Simulation summary

Ir (Fm-3m), vacancy-assisted ruthenium migration, on Ir's site, paired with a vacancy of Ir / r2SCAN (remark: not checked against measurements) / 3D migration barrier 2.69 eV / maximum saddle-point energy of the dopant-moving jumps, with the lowest dopant–vacancy pair as zero 2.69 eV / impurity–vacancy binding energy (positive if attractive) -0.04 eV